Calculations on N on O's site with added F near the interface of amorphous Al2O3 on amorphous InGaZnO4 (0.2 Å into the amorphous InGaZnO4 from interface 1) with HSE06 (remark: one site in one model) yield a net spin moment (charge state 0) of 0.00 μB.
With HSE06, we obtain for a Si dangling bond (backed by three O) with added NH2 near the interface of SiO2 on the polar faces of 4H-SiC (4.6 Å into the amorphous SiO2 from interface 1, the Si face, (0001), of 4H-SiC against SiO2) (remark: one site in one model) a net spin moment (charge state 0) of 0.00 μB.